Compound  Space group  Case  Method  Result
Sc6Ru5Ag  Immm  99Ru Mössbauer spectrum  r2SCAN  average Mössbauer isomer shift (IS) referenced to ruthenium metal -0.12 mm/s
Ca2LaInTe4  P2/m  -  r²SCAN+rVV10  average QTAIM atomic volume of Ca 15.2 Å^3; average QTAIM atomic volume of La 24.1 Å^3; average QTAIM atomic volume of In 27.7 Å^3; average QTAIM atomic volume of Te 47.3 Å^3
CdFe2AsO4  C2/c  -  r²SCAN+U  hole effective mass at 3° from the c axis 0.070 mₑ; mh* (∥ b) 2.3 mₑ; mh* (3° from a*) 5.3 mₑ
AgI2Br4  P1  -  r²SCAN+rVV10  L* 60; color coordinate a* 1; b* coordinate in CIELAB colour space 2; C* value in CIELAB color space 2
Ca2Ga2Si  C2/m  -  r2SCAN  enthalpy of formation -0.55 eV atom⁻¹
Sr7Bi3O2  I4/mmm  -  r²SCAN+rVV10  modulus of rigidity (G) 21.9 GPa; elastic modulus 55.7 GPa; Poisson's ratio σ 0.27; density 5.94 g cm⁻³; K 39.1 GPa; universal anisotropy factor AU 1.1
AuSeBr  Pnma  -  r²SCAN+rVV10 shifted to the HSE06 gap  calculated absorption edge offset above Eg 0.54 eV; photon energy at which the direct absorption coefficient reaches 10 μm⁻¹ 1.86 eV; direct optical absorption coefficient α at λ = 589 nm 20 per μm; ideal solar cell efficiency for a 0.5 μm thick absorber with direct absorption only 17.6 %
SnNbMoO6  P42nm  -  r²SCAN+U  bulk modulus B 214 GPa
C8H8NO9Pr  P-1  -  r²SCAN+rVV10  valence-band density-of-states effective mass 11 mₑ; effective density of states in the valence band at 300 K 8.7e+20 cm⁻³; splitting of the top two valence bands 0.06 eV
Cr5SiB2  I4/mcm  -  r2SCAN  chromium 3d occupation number per atom 5.1; centre of gravity of the occupied Cr 3d states with respect to the Fermi energy -2.63 eV; silicon 3p occupation number per atom 3.0; centre of gravity of the occupied Si 3p states with respect to the Fermi energy -4.18 eV; boron 2p occupation number per atom 2.6; centre of gravity of the occupied B 2p states with respect to the Fermi energy -4.45 eV
K2CeBr4F2  C2/m  -  r²SCAN+rVV10  enthalpy of formation -2.46 eV atom⁻¹
La2W2C3  P21/c  -  r2SCAN  resistivity–mean free path product along the worst axis 46.6 ×10⁻¹⁶ Ω m²
Mg3Au2Zn4  C2/m  -  r2SCAN  average QTAIM atomic volume of Mg 6.8 Å^3; average QTAIM atomic volume of Au 30.2 Å^3; average QTAIM atomic volume of Zn 19.5 Å^3
ScPdP  Pnma  -  r2SCAN  g(EF) 0.034 per eV per atom
CaMgAsCl  R-3m  -  r²SCAN+rVV10 shifted to the HSE06 gap  photon energy at which the direct absorption coefficient reaches 1 μm⁻¹ 3.39 eV; calculated absorption edge offset above Eg 0.76 eV; photon energy at which the direct absorption coefficient reaches 10 μm⁻¹ 3.85 eV; direct optical absorption coefficient α at λ = 589 nm 0.00 per μm; ideal solar cell efficiency for a 0.5 μm thick absorber with direct absorption only 1.3 %
La(OH)2F  P21/m  -  r2SCAN  mh* (∥ b) 1.6 mₑ; hole effective mass at 15° from the c axis 3.0 mₑ; mh* (15° from a*) 7.4 mₑ
FrCmS2  R-3m  -  r²SCAN+rVV10  enthalpy of formation -2.01 eV atom⁻¹
MoAlSb  I4mm  -  r2SCAN  volume-normalised absorption cross-section of a small spherical particle in water over 400–700 nm 5.0 μm²/μm³; volume-normalised absorption cross-section of a small spherical particle in water over 700–1350 nm 1.1 μm²/μm³
Cs2CuPdCl6  I4/mmm  -  HSE06  magnitude of the largest Pd magnetic moment within atomic spheres 0.55 Bohr magnetons
HfMoB2  Amm2  -  r2SCAN  enthalpy of formation -0.77 eV atom⁻¹
CsCuAlF6  Imma  -  r²SCAN+U  cesium 5p occupation number per atom 6.0; Cs 5p-band center vs. VBM (occupied states) -5.56 eV; copper 3d occupation number per atom 9.1; Cu 3d-band center vs. VBM (occupied states) -2.75 eV; aluminum 3p occupation number per atom 0.5; Al 3p-band center vs. VBM (occupied states) -4.64 eV
NaAg2Cl5  Cmcm  -  r²SCAN+rVV10 shifted to the HSE06 gap  long-wavelength index of refraction 3.11; electronic dielectric constant 9.68; long-wavelength refractive-index anisotropy 2.774; double refraction for 589 nm light 1.995; photon energy at which the direct absorption coefficient reaches 1 μm⁻¹ 1.44 eV; calculated absorption edge offset above Eg 0.17 eV
PbIBr2  C2/m  -  r²SCAN+rVV10  dNN(I–I) 2.73 Å; Pb–Br nearest-neighbor distance 2.97 Å
(H3O)Ag(HSO4)2  P21/c  -  r²SCAN+rVV10  linear pressure coefficient of Eg 45.0 meV/GPa; calculated V(dE_g/dV) -1.40 eV; calculated volume deformation potential of the minimum direct band gap -1.35 eV; K 31.0 GPa